Computed values

According to DFT (PBEsol), ZrNbMo2Cr4C4 (space group I4mm) (at 5 GPa) has a mean atomic volume of 11.1 A^3/atom.